Simulation summary

Crystal  Space group  System  Method  Result
AlTaSe2Te2  -  sheet, +1.5% uniaxial strain along a shortest lattice vector  DFT-PBEsol  mean density of states in a window of roughly ±0.2 eV centred on EF 0.303 states/eV per atom; in-plane uniaxial stress (+ tensile, − compressive) 0.555 N/m
ZrWTe4  P2/m, monoclinic  -  rev-vdW-DF2  calculated electronic band gap 0.00 eV
CdSnO3  R32, rhombohedral  under biaxial strain of +3% in the (0001) plane  DFT-PBE  strain energy per atom 19.38 meV per atom; average of the two in-plane principal stresses (tension taken as positive) 7.713 GPa
ordered InP0.5Sb0.5  P3m1, trigonal  under biaxial strain of +0.5% in the (11-20) plane  DFT-PBEsol  cell parameter a 4.380 angstrom; unit cell dimension c 7.256 angstrom; crystal density 5.290 g cm⁻³; mean distance to the closest neighbouring atom 2.627 angstrom; min. In–1NN distance 2.560 angstrom; first-shell In bond distance (max.) 2.833 angstrom